Computed values

When Cu1 Hf3 In1 Pt2 Sn2 in P3m1 is calculated with r²SCAN, the elastic shear modulus is 71 GPa and the elastic modulus is 183 GPa.
When Cr2 Hf1 In1 Se8 Tl2 in C2/m is calculated with r²SCAN, the elastic shear modulus is 13 GPa and the elastic modulus is 34 GPa.
We ran r2SCAN+rVV10 on Mn1 N2 O6 in Pa$\bar{3}$ and found that its elastic shear modulus is 9 GPa and its elastic modulus is 25 GPa.
When Al5 Ir6 Zn1 in Cmmm is calculated with r²SCAN, the elastic shear modulus is 138 GPa and the elastic modulus is 350 GPa.
When Al31 Fe1 O48 in P1 is calculated with r²SCAN, the elastic shear modulus is 160 GPa and the elastic modulus is 397 GPa.
We ran r2SCAN+rVV10 on B2 F14 Ni1 Zn2 in R$\bar{3}$ and found that its elastic shear modulus is 23 GPa and its elastic modulus is 57 GPa.
When TbB2C2 in P4/mbm is calculated with r²SCAN, the elastic shear modulus is 136 GPa and the elastic modulus is 329 GPa.
When Cd1 Nb1 P2 S2 Ta2 in Pmn2$_1$ is calculated with r²SCAN, the elastic shear modulus is 39 GPa and the elastic modulus is 103 GPa.
We ran r²SCAN on Fe1 Ni2 in Immm and found that its elastic shear modulus is 85 GPa and its elastic modulus is 225 GPa.
When Ag1 Al12 in R$\bar{3}$ is calculated with r²SCAN, the elastic shear modulus is 40 GPa and the elastic modulus is 104 GPa.
When Ga1 Rb1 Se3 in R$\bar{3}$ is calculated with r2SCAN+rVV10, the elastic shear modulus is 7 GPa and the elastic modulus is 19 GPa.
When Au1 Pd1 Sr2 in Amm2 is calculated with r²SCAN, the elastic shear modulus is 21 GPa and the elastic modulus is 54 GPa.
We ran r²SCAN on 6H hexagonal perovskite BaGeO$_3$ and found that its elastic shear modulus is 98 GPa and its elastic modulus is 244 GPa.
We ran r²SCAN on B1 Be2 F2 K1 O3 in R32 and found that its elastic shear modulus is 41 GPa and its elastic modulus is 97 GPa.
We ran r²SCAN on B3 Ir4 in Immm and found that its elastic shear modulus is 62 GPa and its elastic modulus is 175 GPa.
When KSc3Zr2S6 in P-3m1 is calculated with r²SCAN, the elastic shear modulus is 47 GPa and the elastic modulus is 119 GPa.
We ran r²SCAN on Cu4 S3 in P2$_1$2$_1$2 and found that its elastic shear modulus is 28 GPa and its elastic modulus is 76 GPa.
When Pb1 S6 Zn5 in C2/m is calculated with r2SCAN+rVV10, the elastic shear modulus is 30 GPa and the elastic modulus is 77 GPa.
We ran r2SCAN+rVV10 on B1 Co1 La2 Na1 Zn1 in P4/nmm and found that its elastic shear modulus is 24 GPa and its elastic modulus is 58 GPa.
When Hf2 N2 Y1 in R$\bar{3}$m is calculated with r²SCAN, the elastic shear modulus is 127 GPa and the elastic modulus is 309 GPa.
We ran r²SCAN on Pd1 Sc1 Si1 in Pnma and found that its elastic shear modulus is 52 GPa and its elastic modulus is 137 GPa.
When BiFeCl4 in Pban is calculated with r²SCAN, the elastic shear modulus is 3 GPa and the elastic modulus is 7 GPa.
When LaGeBO5 in P31 is calculated with r²SCAN, the elastic shear modulus is 65 GPa and the elastic modulus is 169 GPa.
When CsIn2AsSe2 in P-4m2 is calculated with r2SCAN+rVV10, the elastic shear modulus is 19 GPa and the elastic modulus is 49 GPa.
When Ca10FeMo9O40 in I-4 is calculated with r2SCAN+U, the elastic shear modulus is 40 GPa and the elastic modulus is 103 GPa.
When Al3 As4 K6 Li3 Sb2 in C222 is calculated with r2SCAN+rVV10, the elastic shear modulus is 20 GPa and the elastic modulus is 49 GPa.
When Sr5Ga2Ge in I4/mcm is calculated with r²SCAN, the elastic shear modulus is 15 GPa and the elastic modulus is 39 GPa.
We ran r2SCAN+rVV10 on GaAlSb2 in Pmn21 and found that its elastic shear modulus is 34 GPa and its elastic modulus is 84 GPa.
When Ni1 Pb3 Pt1 in Pnma is calculated with GGA-PBEsol, the elastic shear modulus is 27 GPa and the elastic modulus is 73 GPa.
When Al3 Cu1 Ti5 in P6$_3$/mcm is calculated with r²SCAN, the elastic shear modulus is 79 GPa and the elastic modulus is 193 GPa.
We ran r2SCAN+rVV10 on Ca1 Cu1 Sb1 in P4/nmm and found that its elastic shear modulus is 33 GPa and its elastic modulus is 85 GPa.
We ran r²SCAN on Cu1 P3 Si2 in Imm2 and found that its elastic shear modulus is 64 GPa and its elastic modulus is 159 GPa.